Calculations on LaZnHfAs₃ in P2₁/m, monoclinic with DFT (LDA) (remark: doubtful: it includes the strain energy of another functional's geometry) yield a formation energy per atom of -0.9 eV atom⁻¹.
Calculations on NbNiCo₄ in F-43m, cubic (on the lattice of NbIrCo4) with DFT-PBEsol (remark: without LO-TO splitting) yield a highest Γ-point phonon frequency of 386 cm^-1.